orthorhombic Na3BeAlSi2O8(0 0 1) surface [P21212], BeO2-terminated, with 2 Na beneath, from the bulk band edges | HSE06 | IP 7.00 eV
rhombohedral Ni2ScSbO6(11-20) surface [R3], O-terminated, with 2 O beneath, from the bulk band edges | r²SCAN+U | IP 7.55 eV
huntite-type SmFe3(BO3)4(10-11) surface, O-terminated, with O and B beneath, from the bulk band edges | r²SCAN+U (remark: 4f levels left out) | IP 7.08 eV
triclinic lanthanum gadolinium oxide (La5Gd3O12) [P1], (0 0 1) facet, La3GdO6-terminated, with LaO2 and O beneath, from the bulk band edges | HSE06 | IP 5.13 eV
PbSnTe2 [R3m], (10-14) surface, ending in Te over Pb, from the bulk band edges | r²SCAN+rVV10 | IP 4.03 eV
rhombohedral InGaAsP(01-18) surface [R3m], InP-terminated, with GaAs beneath, from the bulk band edges | HSE06 | IP 4.97 eV
monoclinic CuAs2O6(1 1 0) surface [C2/c], terminated by O (out of AsO), with As (out of AsO) and 2 O beneath, from the bulk band edges | HSE06 | IP 9.91 eV
rhombohedral barium calcium palladium oxide (Ba3CaPdO6) [R-3c], (10-11) facet, O-terminated, with BaCa beneath, from the bulk band edges | r²SCAN | IP 3.56 eV
monoclinic magnesium beryllium selenide (MgBe2Se3) [Cc], (0 1 0) facet, MgBeSe-terminated, with Se beneath, from the bulk band edges | HSE06 | IP 6.32 eV
monoclinic hafnium vanadium oxide (HfVO4) [C2/m], (0 1 0) facet, HfVO4-terminated, with HfVO4 beneath, from the bulk band edges | HSE06 | IP 6.66 eV
orthorhombic C2H6N4O4PRb(1 1 0) surface [Fdd2], H-terminated, with O (out of O2H2), N, C (out of CH), H, H (out of CH), H, ON, OH2 (out of O2H2), 2 N and O beneath, from the bulk band edges | r²SCAN+rVV10 | IP 6.87 eV
Ba2SrTeO6 [R-3], (01-12) surface, ending in 2 O over SrTe, from the bulk band edges | HSE06 | IP 5.93 eV
monoclinic cadmium zinc sulfide (CdZn2S3) [Cc], (3 3 -1) facet, CdZn2S3-terminated, with CdZn2S3 beneath, from the bulk band edges | HSE06 | IP 6.73 eV
trigonal CaMnTeO6(0001) surface [P312], terminated by half a plane of Ca, with 3 O beneath, from the bulk band edges | r²SCAN+U | IP 5.30 eV
Na2Pd3O4 [Immm], (001) surface, ending in Na over 2 O, from the bulk band edges | HSE06 (remark: The ionisation energy lies outside the usual range, so it may be wrong) | IP 2.31 eV
B1 BaO(2 1 0) surface, terminated by half a plane of BaO, with BaO beneath, from the bulk band edges | HSE06 | IP 3.69 eV; vs measured: BaO (Fm-3m): ionisation energy 5 eV (photoemission threshold)